First-principles data

* α-cristobalite SiO2(101) with a single-silanol surface concentration of 4.9 × 10¹⁴ cm⁻², reaction O-InMe2* + H2Se → O-InMe(SeH)* + CH4 (co-reactant's ligand exchange; following O-H* + InMe3 → O-InMe2* + CH4; the grafted In is bonded to one O and one OH of the surface), slab area 1.63 nm² per cell: HSE06-D3(BJ)//r²SCAN+rVV10 (remark: r2SCAN+rVV10 missed its lab check on barriers) forward barrier from the adsorbed state 0.73 eV, barrier height measured from the separated reactants 0.23 eV, activation barrier for the reverse reaction, starting from the adsorbed products 1.88 eV